DFT results

Formula, Symmetry, Case, Method, ΔE vs. the undeformed cell [meV/atom], Average in-plane stress (tensile positive) [GPa]
AlLaH6, "R-3m, no. 166", "(0001) biaxial strain, ε_∥ = +1%, ε_⊥ = 0", rSCAN, 0.273, 1.590